When a substitutional palladium impurity at the platinum site (Pd_Pt) (next to 4 Co and 8 Fe) in Pt3CoFe4 (C2/m) (1 in 12) is calculated with r²SCAN+rVV10 (remark: doubtful: the cells may differ in a second way, such as a distortion that only some of them made, so their differences needn't come from the stated change), the substitution energy is 0.3 eV.
When a substitutional cadmium impurity at the tantalum site (Cd_Ta) in β-Ta2N (1 in 18) is calculated with r²SCAN, the lattice constant a is 5.316 Å, the lattice constant c is 4.932 Å, the mean distance from the doped site to its 3 nearest neighbours is 2.386 Å and the change in volume per atom is 1.149 %.
We ran GGA-PBEsol on the (10-10) surface of Al3CoTa2 (P63/mmc) (8.8 Å film) and found that its work function is 4.1 eV.
We ran GGA-PBEsol on SnIn2O5 (Cmcm) and found that its lowest optical phonon at the zone centre (negative if imaginary) is 84.17 cm⁻¹.
We ran DFT-LDA on the (100) surface of ordered Si0.5Ge0.25Sn0.25 (Ama2) (10.0 Å film, hydrogen-capped) and found that its electron affinity is 3.6 eV.
We ran HSE on the (11-20) surface of CoSrO6At (P312) (5.2 Å film) and found that its calculated band gap is 2.4 eV.
We ran r²SCAN on a neutral tantalum-on-platinum antisite (Ta_Pt) in PtTa (P4/nmm) (32-atom cell) and found that its density of states within about 0.4 eV of the Fermi level is 0.568 states/eV per atom.
We ran GGA-PBEsol on the (10-10) surface of Ir5Co (P-62m) (16.1 Å film) (remark: not the ground state) and found that its surface energy is 3.3 J/m2.
When CuZrP2 (P4/nmm) is calculated with GGA-PBEsol, the density of states within about 0.2 eV of the Fermi level is 0.331 states/eV per atom, the shear modulus (Hill average) is 72.21 GPa, the Young's modulus (Hill average) is 186.8 GPa, the elastic constant C11 is 248.9 GPa, the elastic constant C12 is 107.0 GPa and the elastic constant C13 is 104.3 GPa.
When cubic Laves phase Ir2Tm is calculated with GGA-PBEsol, the density of states within about 0.4 eV of the Fermi level is 2.926 states/eV per atom, the spin polarisation near the Fermi level is -74.41 % and the largest spin moment on one atom is 1.455 μB.
We ran HSE on the (100) surface of PtFe3 (I4/mmm) (5.5 Å film) (remark: doubtful: it includes the strain energy of another functional's geometry) and found that its surface energy is 1.9 J/m2.
When RbNbI5Cl (P1) is calculated with HSE (remark: doubtful: it includes the strain energy of another functional's geometry), the energy of mixing from RbNbCl6 and RbNbI6 in the R-3 structure is 6.007 meV/atom.
When the (010) surface of CuAu5 (Amm2) (4.3 Å film) is calculated with HSE, the work function is 5.0 eV.
We ran HSE06+D3(BJ) on the neutral carbon vacancy (V_C) in C2BiO3 (C2/m) (36-atom cell, from the pure elements) (remark: doubtful: it includes the strain energy of another functional's geometry) and found that its defect formation energy is 0.6 eV.
When the (10-11) surface of Pt4Rh (R-3m) (9.5 Å film) is calculated with r²SCAN, the work function is 5.5 eV.
We ran GGA-PBEsol on Cu4La2P3 (I-4m2) and found that its density of states within about 0.4 eV of the Fermi level is 0.463 states/eV per atom.
We ran AM05 on the (11-20) surface of In3Ag (P-6m2) (9.7 Å film) (remark: doubtful: it includes the strain energy of another functional's geometry) and found that its surface energy is 0.4 J/m2.
When a neutral Hf vacancy (site 1 of 4) in Hf4ZrS9Te (P3m1) (45-atom cell, from the pure elements) is calculated with r²SCAN+D3(BJ) (remark: doubtful), the defect formation energy is 4.8 eV.
When the (100) surface of In8Sr (I4/mmm) (14.7 Å film) is calculated with BEEF-vdW (remark: doubtful), the density of states within about 0.2 eV of the Fermi level is 0.396 states/eV per atom.
We ran r²SCAN on the (11-20) surface of NbZrHf2N4 (R-3m) (6.3 Å film) and found that its mean distance to the nearest neighbour is 2.129 Å, its distance between the film's outermost nuclei is 4.941 Å and its shortest distance between two atoms is 2.090 Å.
When the (110) surface of AlMn2W (Fm-3m) (4.1 Å film) is calculated with GGA-PBEsol, the density of states within about 0.2 eV of the Fermi level is 0.962 states/eV per atom, the spin polarisation near the Fermi level is -9.25 % and the largest spin moment on one atom is 1.725 μB.
We ran r²SCANh on In2Zn4AsPN8 (Pm) and found that its calculated band gap is 2.4 eV.
We ran HSE on a neutral antimony-on-copper antisite (Sb_Cu) (site 1 of 3) in Cu4Ba2GeSb3 (P-4m2) (30-atom cell) and found that its density of states within about 0.4 eV of the Fermi level is 0.283 states/eV per atom.
We ran GAM on Ga5PtRh4 (P4/mmm) and found that its density of states within about 0.2 eV of the Fermi level is 0.347 states/eV per atom.
When Ga3InPSb3 (P1) is calculated with r²SCAN, the lattice constant a is 4.285 Å, the lattice constant b is 7.432 Å and the lattice constant c is 7.470 Å.
We ran r²SCAN+D3(BJ) on the (100) surface of AlTi4 (Imma) (6.6 Å film) and found that its density of states within about 0.2 eV of the Fermi level is 1.449 states/eV per atom.
When a substitutional palladium impurity at the nickel site (Pd_Ni) in AlAuNiZr (P-6m2) (1 in 8) is calculated with TM (remark: doubtful: it includes the strain energy of another functional's geometry), the substitution energy is -0.4 eV.
We ran rev-vdW-DF2 on a substitutional iridium impurity at the indium site (Ir_In) in orthorhombic VInO4 (1 in 6) (remark: doubtful: it includes the strain energy of another functional's geometry) and found that its substitution energy is 2.6 eV.
When Zr5TeS3 (Cm) is calculated with r²SCAN, the mean distance from Te to its 6 nearest neighbours is 2.960 Å and the mean distance from S to its 6 nearest neighbours is 2.684 Å.
We ran GGA-PBEsol on the (001) surface of Co2C (Pnnm) (5.7 Å film) and found that its work function is 5.1 eV.
We ran DFT-LDA on the neutral gallium vacancy (V_Ga) in Al5GaP6 (R3) (48-atom cell, from the pure elements) (remark: doubtful: it includes the strain energy of another functional's geometry) and found that its defect formation energy is 5.0 eV.
We ran SCAN+rVV10 on In substituting for Hf in HfGeO4 (C2/c) (1 in 4) and found that its net spin moment of the cell is 1 μB and its largest spin moment on one atom is 0.091 μB.